First-principles data

We ran rev-vdW-DF2 on Si3H8 on CsCl-structured RuSi(110), mixed Ru/Si termination (remark: this method missed its lab check; an adsorbate has partly split) and found that its adsorption energy (negative values indicate binding) is -3.86 eV and its formation energy referenced to gas-phase SiH4 and H2 is -3.71 eV.
When an O atom (bonded to 1 Ga and 2 Zn; 3.43 Å from the defect) at interstitial H (charge -1; as a hydroxyl; nearest metals Zn at 2.3 Å, Zn at 2.5 Å, Zn at 2.6 Å, In at 2.9 Å and Zn at 2.9 Å) in amorphous In-Ga-Zn oxide (In:Ga:Zn = 1:1:2) is calculated with r²SCAN (remark: such values missed their lab check; a learned potential made the glass; it may ionize in a larger cell; metals trap two of the electrons, and in HSE06 such forms are almost never as stable as charge +1; includes a lasting rearrangement of the glass), the NQCC C_Q for ¹⁷O is 4.72 MHz and the asymmetry ηQ of the quadrupole coupling tensor is 0.43.
When a Zn atom (bonded to 4 O at 1.88 to 2.18 Å) in low-density a-InGaZnO4 model with ρ = 4.75 g·cm⁻³ (defect-free, quenched sample 8) is calculated with r2SCAN with semicore states (remark: such values missed their lab check; a learned potential made the glass), the nuclear quadrupole coupling constant C_Q of ⁶⁷Zn is 44.5 MHz.
We ran PBE0-D3(BJ)//ωB97X-D3(BJ) on the dissociative attachment of a free electron to SFCl (gas phase, products SF⁻ and Cl) (remark: not checked against measurements) and found that its thermochemical threshold Eth(0 K) is 0.71 eV.
When a bismuth-vacancy complex (BiSi–VSi) in c-Si (net spin 2 μB at charge +1 and 1 μB at charge 0) is calculated with HSE06 (remark: the spin is unsure; may be a broken-symmetry spin state; other motions may carry the capture; such barriers missed their lab check, and real ones can be far lower), the Marcus barrier for conduction-band electron capture by the +1 charge state is 2.28 eV.
When Li_i migration in cubic O3Sc2 (Ia-3, no. 206) (path: the lowest for long-range travel, charge +1) is calculated with r²SCAN (remark: a rival form or path lies close; not checked against measurements), the lowest principal value of the migration dipole tensor, P_saddle − ⟨P_ground⟩ with the ground state averaged over its orientations (positive when it dilates the lattice) is -4.4 eV, the middle principal value of the elastic dipole difference between the transition state and the orientational average of the ground state, positive for expansion is 1.6 eV and the highest principal value of the activation elastic dipole tensor (saddle point minus orientation-averaged ground state, positive for expansion) is 3.2 eV.
When the gas-phase reaction SeH(nPr) → SeH + nPr is calculated with a collision-limit estimate on PBE0-D3(BJ) (remark: not checked against measurements), the log10 k∞ (s⁻¹), upper bound, 200 °C is -10.5, the log10 k∞ (s⁻¹), upper bound, 300 °C is -5.5 and the log10 k∞ (s⁻¹), upper bound, 400 °C is -2.0.
We ran BEEF-vdW on rev-vdW-DF2 geometries on an ordered monolayer of the phosphonic acid C6H7O3P (R-PO(OH)2 → RPO3H* + ½ H2, R = phenyl) on bare TiN(100) (3.74 molecules per nm², 1 per cell) (remark: this kind of calculation missed its lab check; such changes were mostly too negative) and found that its Φ_coated − Φ_uncoated is 0.30 eV.
We ran r2SCAN-D4//ωB97X-D3(BJ) on gaseous BMe2(NEtMe) (name: (ethylmethylamino)dimethylborane) (remark: not checked against measurements) and found that its adiabatic ionization energy is 7.97 eV.
We ran PBE0-D3(BJ) on the gas-phase reaction SiCl3(OMe) → SiHCl3 + HCHO (remark: not checked against measurements) and found that its ΔH_rxn at 298 K is 203.0 kJ mol⁻¹ and its entropy of reaction at 298 K and 1 bar is 149 J/(mol K).
We ran rev-vdW-DF2//r2SCAN+rVV10 on the etch step *Hf + *OH + HF(g) → *Hf-F + H2O(g) (HF turning OH into H2O) on amorphous HfO2 with an OH coverage of 6.7 nm⁻² (1.19 nm² cell) (remark: not checked against measurements; one patch of a glass that a learned potential made; other bonds change too) and found that its ΔEr from isolated reactants to desorbed products is -0.54 eV and its reaction energy before product desorption, relative to the separated reactants is -1.37 eV.
When a shorted capacitor of polar (Pca21) Hf0.5Zr0.5O2 (111) between Ru(0001) electrodes (6 cation planes thick, ordered alloy, hcp Ru strained to fit the film, abrupt single-domain model, polarization counted from cubic fluorite, with 1/4 O added for each outermost cation at its top interface) is calculated with PBEsol on r2SCAN+rVV10 geometries (remark: not checked against measurements), the ΦBn(P↑) − ΦBn(P↓), averaged over both interfaces is -0.06 eV and the energy difference between the two polarisation directions (upward minus downward) is -0.34 J m-2.